Calculated properties

We ran optB88-vdW//rev-vdW-DF2 on hydrogen adatom on Si-terminated IrSi(011) (lattice axes b < a < c) bearing 5.1 preadsorbed F atoms per square nanometre (lateral cell area: 1.57 nm²) (remark: the same calculation in rev-vdW-DF2 missed its lab check on clean surfaces) and found that its formation energy (against H2(g)) is -0.52 eV and its change in adsorption energy from the clean surface (positive if weaker) is -0.24 eV. When a complex of hafnium-site gallium and hafnium-site silicon in HfZrO4 (Pc) (polar orthorhombic phase, Hf and Zr in alternate (001) planes, charge 0, spin 1/2, about C1 symmetry, nucleus: Ga with 4 O at 1.89 to 1.96 Å, part of the defect, 2.89 Å from the atom with the most spin) is calculated with DD-PBE0 on HSE06 geometries (remark: a lower, rearranged state exists), the quadrupole coupling eQVzz/h of ⁶⁹Ga is 23.4 MHz and the net spin on the atom (in its Voronoi cell) is -0.001 electrons. When the H3PO4-induced splitting of the Si–N bond in a water-solvated silicon nitride cluster (SiF3-NHSiH3) (6 additional explicit H₂O, etchant at 1 mol L⁻¹, associative reaction path) is calculated with ωB97M-V/SMD//B3LYP-D4 (remark: this method missed its lab check), the electronic energy of the third intermediate relative to the separated reactants (adduct) is -116.9 kJ/mol, the electronic energy of the fourth transition state relative to the separated reactants (H transfer) is -106.4 kJ/mol, the electronic energy of the fourth intermediate relative to the separated reactants (adduct) is -119.5 kJ/mol, the electronic energy of the fifth transition state relative to the separated reactants (Si-N breaks) is -62.0 kJ/mol and the electronic energy of the product complex relative to the separated reactants is -116.9 kJ/mol. We ran PBEsol ΔSCF on HSE06 geometries on a Ga atom (bonded to 3 O at 1.91 to 2.00 Å and 1 In at 2.96 Å; 1.6 Å from the defect's centre; 6.6 Å into the amorphous InGaZnO4 from the other interface) at an O vacancy (charge 0; 6.5 Å into the amorphous InGaZnO4 from the interface) in a stack of a-HfO2 on a-InGaZnO4 (remark: atoms' shifts narrowly missed their lab check; one small model of the interface) and found that its core-level Ga 2p binding-energy shift (relative to the mean line inside the amorphous InGaZnO4 without the defect) is -0.12 eV, its initial-state part of the Ga 2p shift (relative to the mean line inside the amorphous InGaZnO4 without the defect) is 0.50 eV and its final-state (screening) part of the Ga 2p shift (relative to the mean line inside the amorphous InGaZnO4 without the defect) is -0.62 eV.